Computed values

the study of a defect in DD-RSH-CAM (with r²SCAN+rVV10's lattice and size correction) predicts that Ag on Ga's site in AgGa2AsSe2 in I-4m2 has a defect acceptor level above the VBM (DD-RSH-CAM) of 0.37 eV and a min(E$_{T}$ − E$_{V}$, E$_{C}$ − E$_{T}$) for the deepest defect level in DD-RSH-CAM of 0.37 eV. the study of a defect in DD-RSH-CAM (on r²SCAN+rVV10's structures) gives H_i in RbLi2PSe4 in No. 121 a defect acceptor level above the VBM (DD-RSH-CAM) of 2.33 eV, a min(E$_{T}$ − E$_{V}$, E$_{C}$ − E$_{T}$) for the deepest defect level in DD-RSH-CAM of 0.87 eV and an interstitial H donor level below the CBM (DD-RSH-CAM) of 0.87 eV. the study of a defect in DD-RSH-CAM (with r²SCAN+rVV10's lattice and size correction) gives interstitial O in Ga2GeI8 in C2/m a defect acceptor level above the VBM (DD-RSH-CAM) of 1.56 eV and a min(E$_{T}$ − E$_{V}$, E$_{C}$ − E$_{T}$) for the deepest defect level in DD-RSH-CAM of 1.56 eV. the study of a defect in DD-RSH-CAM (with r²SCAN+rVV10's lattice and size correction) gives interstitial H in Ge8Se7S in P-1 a defect acceptor level above the VBM (DD-RSH-CAM) of 0.84 eV, a min(E$_{T}$ − E$_{V}$, E$_{C}$ − E$_{T}$) for the deepest defect level in DD-RSH-CAM of 0.57 eV, an interstitial H donor level below the CBM (DD-RSH-CAM) of 0.57 eV and a DD-RSH-CAM formation energy of H_i⁺ at the VBM referenced to H$_{2}$ gas of 0.73 eV.